DFT results

Formula & Space group & Case & Theory & Calculated band gap E_g [eV] & measured \\
\hline
tetragonal copper aluminum ditelluride (CuAlTe2) & I-42d & (110) surface, 8.5-Å-thick slab & HSE06 & 1.60 & bulk CuAlTe2 (I-42d): band gap 2.06 eV \\